First-principles data

Co$_{3}$PtNi$_{2}$ in P2/m, monoclinic
functional: PET-OMat-S (machine-learned potential)
volume per atom: 11.8 Å3/atom

V5Mo in P-3m1
functional: DFT (PBEsol)
volume per atom: 13.3 Å3/atom